DFT results

At the PBEsol level, IrPtNi$_2$GeSi$_3$ (Pm) ((2+2) SL) shows an atomic volume of 13.5 Å³ per atom.